DFT results

[MS1] In5 Lu1 Ru1 (P4/mmm, #123): density of states within about 0.2 eV of the Fermi level = 0.388 states/eV per atom
[DFT-PBEsol] As1 Ga3 Sb2 (P3̄m1, #164): bulk modulus = 68 GPa
[DFT-r2SCAN] ordered Cd₀.₂Zn₀.₈Se₀.₂Te₀.₈ (R3m, #160), (101̄0) in-plane biaxial strain of +2.4%, no out-of-plane cell relaxation (remark: without LO-TO splitting): top optical phonon = 206 cm-1
[DFT (LDA)] As1 Cd1 Cl6 Tl1 (P312, #149): mean electron mass = 1.31 m_e